Calculated properties

orthorhombic In2PBr in Pmn2_1 by PET-OMat-S+D3(BJ) (machine-learned potential) → bulk modulus 16 GPa
monoclinic LiNaSi4N6 in Cm by PET-MAD-S 1.6 (machine-learned potential) → bulk modulus 174 GPa